Compound	Space group	Functional	Incompressibility [GPa]	observed
Pb$_{2}$Nb$_{5}$Te$_{2}$	Cmmm, #65	r2SCAN+rVV10	62	-
Al$_{25}$Cu$_{6}$Co$_{21}$Ge$_{2}$	R-3m, #166	r²SCAN	164	-
GaCsTe$_{2}$	C2/c, #15	r²SCAN	11	-
ZnNi$_{2}$Co$_{2}$	I4/mmm, #139	r²SCAN	195	-
Li2SrO2	P-3m1	r2SCAN+rVV10	86	-
LaOs2Ge2	I4/mmm	r²SCAN	136	-
Mo$_{7}$Si$_{16}$PO$_{48}$	P1, #1	r2SCAN+U	118	-
Li2MgSiTe3Se	Pc	r²SCAN	29	-
MoTa$_{3}$PtBi$_{11}$O$_{28}$	P1, #1	r²SCAN	86	-
ordered NiIn$_{0.5}$Al$_{0.5}$	Fm-3m, #225	r²SCAN	156	-
In$_{2}$ZnAs$_{2}$Te	P3m1, #156	r2SCAN+rVV10	57	-
AlAs	Pbam, #55	r²SCAN	70	AlAs (zincblende, F-43m): bulk modulus 77 GPa
Ta$_{2}$CaO$_{4}$	Cmcm, #63	r²SCAN	189	-
Sc$_{2}$Ge$_{3}$Br$_{12}$	P-3, #147	r2SCAN+rVV10	15	-
FeLaGe$_{2}$	P-1, #2	r²SCAN	85	-
Ta$_{6}$Ba$_{4}$O$_{13}$	I4/mmm, #139	r²SCAN	167	-
SnInNi$_{3}$S$_{2}$	C2/m, #12	r²SCAN	65	-
PuGeO$_{4}$	I4$_{1}$/a, #88	r2SCAN+rVV10	201	-
TiCu$_{3}$O$_{4}$	P2/m, #10	r2SCAN+U+rVV10	148	-
WBiCaNaO$_{6}$	R3, #146	r²SCAN	97	-
Ga$_{4}$IrRbGe$_{2}$	P4/mmm, #123	r²SCAN	73	-
MnZrSi	P-62m, #189	r²SCAN	128	-
Ir$_{2}$RuTi$_{2}$Si$_{2}$	I-42d, #122	r²SCAN	233	-
Ba16Ru3O20	Immm	r²SCAN	86	-